Calculated properties

We ran DFT (r2SCAN) on the Pd₂Ir₅ (0001) surface (R3̄m, no. 166) (remark: on (0001), next to Pd) and found that its r2SCAN activation energy for dissociation of adsorbed H₂ is 0.10 eV, its TS energy for H₂ bond scission calculated with the r2SCAN meta-GGA is -0.18 eV and its energy of dissociatively adsorbed H₂ with adjacent fragments, using the r²SCAN functional is -0.84 eV.

We ran DFT (r2SCAN) on the (10-1) surface of TlCu6Pd25S14 (Pm) (remark: on the TlCuPd4 side of (10−1), next to Pd) and found that its r2SCAN activation energy for dissociation of adsorbed H₂ is 0.10 eV and its TS energy for H₂ bond scission calculated with the r2SCAN meta-GGA is -0.62 eV.

We ran DFT (r2SCAN) on the IrY₃O (010) surface (Cmcm, no. 63) (remark: on (010), next to Y) and found that its r2SCAN activation energy for dissociation of adsorbed H₂ is 0.01 eV and its TS energy for H₂ bond scission calculated with the r2SCAN meta-GGA is -0.09 eV.

When the Bi₄CuNiMg₂Sm₂ (112̄0) surface (P3m1, no. 156) is calculated with DFT (r2SCAN) (remark: on (11−20), next to Ni and Sm), the r2SCAN activation energy for dissociation of adsorbed H₂ is 0.11 eV and the energy of dissociatively adsorbed H₂ with adjacent fragments, using the r²SCAN functional is -0.40 eV.